DFT results

Within DFT-r2SCAN, YZn2Ga2 (space group No. 139) is found to have an elastic stiffness constant C11 of 160 GPa, an elastic stiffness constant C12 of 42.1 GPa, an elastic stiffness constant C13 of 57.1 GPa, an elastic stiffness constant C33 of 159 GPa, an elastic stiffness constant C44 of 63.4 GPa and an elastic stiffness constant C66 of 51.6 GPa.
La3Ni4Si2 (space group C2/m) was studied in DFT-r2SCAN, where its elastic stiffness constant C11 equals 115 GPa, its elastic stiffness constant C12 equals 49.3 GPa, its elastic stiffness constant C13 equals 65.0 GPa, its elastic stiffness constant C22 equals 144 GPa, its elastic stiffness constant C23 equals 61.1 GPa and its elastic stiffness constant C33 equals 125 GPa.